Simulation summary

According to HSE, K2 Pm1 Pu1 Te4 in P2/m, #10 (remark: 4f levels left out) has a theoretical smallest direct band-gap energy E_g,dir of 1.84 eV.
According to HSE, FePdTeO6 in C2 has a theoretical smallest direct band-gap energy E_g,dir of 1.35 eV and a theoretical band gap including spin-orbit coupling of 1.34 eV.